Simulation summary

Formula	Case	Functional	Remark	ε(-1/-2) − E_VBM, a-ZrO2 [eV]
O_i point defect near the interface of a-ZrO2 on a-Al2O3	5.1 Å from interface 2 in a-Al2O3, bonded to 2 O for q = +2 and to 3 Al for q = -2	r2SCAN meta-GGA	one site in one model; a metastable level in HSE06; the glass itself may hold the carrier; the defect moves or rebonds away from this site; not converged with the cell's size; the same calculation in HSE06 missed its lab check	0.98